DFT results

When tetragonal ordered CdSe0.2Te0.8 (space group I-4m2) is calculated with MACE-MPA-0 (machine-learned potential), the C44 is 17.64 GPa, the νH is 0.343, the polycrystalline longitudinal sound velocity is 3.041 km/s, the transverse acoustic velocity vT in polycrystalline form is 1.488 km/s and the Debye temperature (elastic) is 151.5 K.

When tetragonal Mn2Fe5Co (space group P4mm) is calculated with MACE-MPA-0 (machine-learned potential), the C44 is 122.9 GPa, the νH is 0.261, the polycrystalline longitudinal sound velocity is 5.542 km/s, the transverse acoustic velocity vT in polycrystalline form is 3.153 km/s and the Debye temperature (elastic) is 461.1 K.